the reaction dmbd* + O* → CH3C(CH)C(CH2)CH3* + OH* on Ru(10-15), dmbd: 2,3-dimethylbutadiene by r2SCAN+rVV10//rev-vdW-DF2 (remark: not checked against measurements) -> reaction energy at infinite separation of the adsorbed species 0.53 eV
scission of surface-bound SiBr3CH3 into surface-bound SiBr3 and CH3 on Mo(110) by r2SCAN+rVV10//rev-vdW-DF2 (remark: not checked against measurements) -> reaction energy at infinite separation of the adsorbed species -0.85 eV